Simulation summary

1. amorphous indium-zinc oxide (2:1 In:Zn), In atom (bonded to 6 O at 2.11 to 2.55 Å), no defects, quench #2: HSE06 on r2SCAN geometries (remark: such values missed their lab check, which had only other elements; a learned potential made the glass; the sign means little, as η is near 1) quadrupole coupling C_Q of ¹¹⁵In 218 MHz
2. Σ31 (651)[-111] symmetric tilt grain boundary in bcc Nb: PBEsol + Landauer transport (remark: the same calculation in r2SCAN missed its lab check; may depend on the cell's size) specific resistance 0.466 fΩ m², mean electron reflection probability 46.8 %, Landauer conductance per area 1.005 ×10¹⁵ S/m²
3. non-crystalline InGaZnO$_4$ formed by cooling at 270 kelvin per picosecond, random atom, free of defects: r2SCAN ΔSCF (remark: not checked against measurements; a learned potential made the glass) core-level Ga 2p binding-energy shift (relative to its element's mean in the defect-free film, mean over 16 sites) 0.07 eV, core-level Ga 2p binding-energy shift (relative to its element's mean in the defect-free film, lowest of 16 sites) -0.35 eV, core-level Ga 2p binding-energy shift (relative to its element's mean in the defect-free film, highest of 16 sites) 0.59 eV, scatter (1σ) of the core-level Ga 2p binding-energy shift (over 16 sites) 0.24 eV, core-level Ga 2p binding-energy shift (relative to its element's mean in the defect-free film, mean over the 10 sites where it's bonded to 4 O) 0.13 eV, core-level Ga 2p binding-energy shift (relative to its element's mean in the defect-free film, mean over the 6 sites where it's bonded to 5 O) -0.02 eV
4. a-InGaZnO (In:Ga:Zn = 3:1:1), O atom (bonded to 3 Ga; 3.03 Å from the defect) at an O vacancy (charge 0; the missing O was bonded to 2 In and 2 Zn; nearest metals In at 1.7 Å, Zn at 2.1 Å, In at 2.2 Å, Zn at 2.6 Å and Ga at 3.2 Å): LAK on r2SCAN geometries (remark: such values missed their lab check; a learned potential made the glass) quadrupole coupling C_Q of ¹⁷O 5.64 MHz
5. hydroxylated m-ZrO$_2$($\bar{1}$11), bridging OH coverage 4.5 nm⁻², reaction O-H* + HfCl4 → O-HfCl3* + HCl at a full inhibitor layer of (dimethylamino)trimethylsilane (bound by SiMe3(NMe2) + H* → SiC3H9* + C2H7N; 3.0 per nm²), less one molecule per cell,, surface cell area 1.33 nm²: HSE06-D3(BJ)//r2SCAN+rVV10 (remark: not checked against measurements) transition-state energy (relative to the separated reactants) -1.77 eV, activation barrier (from the adsorbed state) 0.79 eV, shift of the transition-state energy by the inhibitor (inhibited less uninhibited surface, each at its best site) 1.04 eV, reaction energy (from the separated reactants to the adsorbed products) -2.21 eV, reaction energy (from the separated reactants to the separated products) -1.88 eV
6. the reaction CH2OH* → CH2* + OH* on Ni(111): harmonic transition-state theory on optB88-vdW//rev-vdW-DF2 (remark: the same calculation in rev-vdW-DF2 missed its lab check on barriers) log10 of the forward rate constant in s⁻¹ (200 °C) 7.0, log10 of the forward rate constant in s⁻¹ (300 °C) 8.1, log10 of the forward rate constant in s⁻¹ (400 °C) 8.9, log10 of the backward rate constant in s⁻¹ (300 °C, per site at unit coverages) 1.2
7. Ru, $\mathrm{V_{Ru}}$-mediated $\mathrm{Ga_{Ru}}$ diffusion, path: the lowest for long-range travel: PBEsol migration barrier 2.23 eV
8. SnCl$_4$ on the bare p(2×2)-reconstructed Ge(100) surface with buckled dimers, molecularly adsorbed at 0.78 per nm²: RPBE-D3//r2SCAN+rVV10 (remark: the same calculation in r2SCAN+rVV10 missed its lab check; partly dissociated, with a bond stretched by over 18%; the gap nearly closes, so it's sensitive to the cell and method; at best metastable, as a reacted form is lower in r2SCAN+rVV10) adsorption energy (negative if bound) -2.77 eV
9. W at the Cu Σ11 (113) symmetric tilt GB with [1$\bar{1}$0] tilt axis (fcc), areal solute density 1/0.85 nm⁻²: r2SCAN (remark: not checked against measurements) free-surface segregation energy from a substitutional site in bulk Cu (negative if bound) (solute left where the cleavage finds it) 1.13 eV
10. tungsten cluster (n = 5) on a bare alpha-phase MoO$_3$(010) substrate, without surface reaction: PBEsol (remark: the same calculation in r2SCAN+rVV10 missed its lab check; may include a change of the surface itself; an atom lies within the surface; a much lower form may have been missed; rests on an intact structure that is metastable against reacting with the surface) energy of the heaped or upright form less the flat-lying form -2.04 eV
11. amorphous indium-gallium oxide (1:1 In:Ga), In atom (bonded to 5 O at 2.09 to 2.23 Å), no defects, quench #3: LAK on r2SCAN geometries (remark: such values missed their lab check, which had only other elements; a learned potential made the glass) quadrupole coupling C_Q of ¹¹⁵In 204 MHz
12. the reaction TiI4(g) + 4/3 SiH3N(CH3)2(g) → TiSi(s) + 1/3 SiI4(g) + 4/3 HN(CH3)2(g) + 8/3 HI(g): ωB97M-V with measured sublimation enthalpies and rev-vdW-DF2's formation energy of the solid (remark: this method missed its lab check) reaction enthalpy at 298 K 0.96 eV
13. hexagonal La$_2$O$_3$ (P$\bar{3}$m1), Ni dopant on a La site, lowest-energy configuration for each charge state: r2SCAN (remark: the supercell may bias an open shell's anisotropy; not checked against measurements) slope of the formation energy with tensile biaxial strain in the (001) plane (charge -1, Fermi level at the valence band top) 94 meV/%, slope of the formation energy with tensile strain under uniaxial stress along [100] (charge -1, Fermi level at the valence band top, minimum over orientations) 6 meV/%, slope of the formation energy with tensile strain under uniaxial stress along [100] (charge -1, Fermi level at the valence band top, maximum over orientations) 34 meV/%
14. wurtzite GaN (P63mc), O on N's site next to a vacancy of Ga, in its lowest form at each charge: HSE06 (remark: the spin is unsure; not checked against measurements) transition level above the valence band top at a hydrostatic volume change of -1.5% (0/-1) 1.443 eV, transition level above the valence band top at a hydrostatic volume change of +1.5% (0/-1) 1.455 eV, transition level above the valence band top at -2% biaxial strain in the (001) plane (0/-1) 1.348 eV, transition level above the valence band top at +2% biaxial strain in the (001) plane (0/-1) 1.382 eV, transition level above the valence band top at -1% strain under uniaxial stress along [100] in the most favourable orientation (0/-1) 1.394 eV, transition level above the valence band top at +1% strain under uniaxial stress along [100] in the most favourable orientation (0/-1) 1.420 eV
15. organosilicate glass (SiCOH) with two methyl groups to three Si (modelled as Si27C18O45H54), reaction Si-CH3 + HF → Si-F + CH4 of one molecule with one Si-CH3 bond, at one 1.84 Å bond picked for a low product, with the attacked Si bonded to 3 O and 1 C, and the leaving C to 3 H and 1 Si at angles of 107°, 112° and 113° to the bond, at the transition state: r2SCAN+rVV10 (remark: the glass is a bond-switching model) Bader charge of the attacked Si 3.20 e, Bader charge of the leaving C -0.71 e, Bader charge of the molecule's F -0.80 e, Bader charge of the transferred H 0.42 e
16. Ge(111) surface covered with adsorbed hydrogen, reaction Cl(g) + H* → HCl(g) (abstraction by a radical) at a surface Ge atom, 1.25 nm² supercell: HSE06-D3(BJ)//r2SCAN+rVV10 (remark: not checked against measurements) adsorption energy before reaction (negative if bound) -1.39 eV, reaction energy (from the separated reactants to the separated products) -1.19 eV, reaction energy (from the separated reactants to the adsorbed products, before desorption) -1.49 eV, desorption energy of the gaseous product 0.30 eV
17. neutral Sc atom interacting with a neutral I atom in vacuum, most stable electronic state found within the spin-unrestricted approach: scalar-relativistic LDA (remark: unlike r2SCAN's) net number of unpaired spins (1.2 Å apart) 2, net number of unpaired spins (1.5 Å apart) 0.00, net number of unpaired spins (1.6 Å apart) 0.00, net number of unpaired spins (2.2 Å apart) 0.00, net number of unpaired spins (2.4 Å apart) 0.00
18. aqueous conversion of [Sr(NO3)(H2O)8]⁺ (capped square antiprismatic, singlet, ligand bound by 1 O) to [Sr(NO3)(H2O)6]⁺ (dodecahedral, singlet, ligand bound by 2 O), balanced by liquid water; ligand, in any protonation state: nitrate: LC-ωPBE-D3(BJ)/SMD//B3LYP-D4 with no outer waters (remark: not checked against measurements) standard Gibbs energy change at 25 °C -22.6 kJ/mol
19. intermediate in the gas-phase ligand-exchange reaction MoOCl$_3$ + AlH$_3$ → MoH(O)Cl$_2$ + AlH$_2$Cl, doublet, with both the old and the new bonds: ωB97X-D3(BJ) entropy at 298 K and 1 bar relative to the separated reactants -157.8 J/(mol K), Mo-Al distance (additional bond between the two reactants) 2.96 Å, Mo-Al Mayer bond order (additional bond between the two reactants) 0.27, total Hirshfeld charge on the first reactant's atoms 0.00 e, net spin population on the first reactant's atoms 0.98
20. otherwise clean Si(001)-2×1 with one C atom in the nearest like top site not bonded to the site, reaction SiH2Cl* → SiH2* + Cl* (decomposition of an adsorbed fragment; the group's Cl moves to a surface Si atom that is three or more bonds from its site, and its Si atom bonds to a surface Si atom that is two bonds from its site) at the two atoms of one dimer (Si-SiH2Cl and Si-Cl), 2.36 nm² supercell: RPBE//r2SCAN+rVV10 (remark: not checked against measurements; a state with two lone dangling bonds may have a lower, spin-polarized form) reaction energy -0.17 eV
21. beta-Ga$_2$O$_3$ (C2/m), C dopant on a Ga site, Ga_tet site, net charge +1, C off-site in the optimized geometry: r2SCAN displacement of C from the lattice site 0.56 Å
22. germanium Ge-Ge bond oxidation (aqueous, oxidizer HOCl, cluster model GeH$_2$(GeH$_3$)-GeH$_3$), 3 extra explicit waters, c(etchant) = 1 mol/L, oxidation in one step: r2SCAN-D4/SMD//B3LYP-D4 (remark: this method missed its lab check) Gibbs energy of the reactant complex relative to the separated reactants (25 °C) 26.5 kJ/mol, Gibbs energy of the transition state relative to the separated reactants (2 Ge-O bonds form, Ge-Ge breaks, O-Cl breaks and H transfer, 25 °C) 90.0 kJ/mol, Gibbs energy of the product complex relative to the separated reactants (25 °C) -269.3 kJ/mol
23. cubic Ag (Fm$\bar{3}$m), freestanding nanowire (growth direction [111], diameter 0.47 nm), 7 atoms per unit cell: r2SCAN share of the bulk's bonds lost in the ideal cut (bonds of up to 3.48 Å) 57 %, share of undercoordinated atoms in the ideal cut 100 %
24. dipolar dissociation (DD) channel e⁻ + GeF$_3$(OH) → [OH]⁻ + [GeF$_3$]⁺ + e⁻ (gas phase): PBE0-D3(BJ)//ωB97X-D3(BJ) (remark: not checked against measurements) thermochemical threshold energy at 0 K 12.81 eV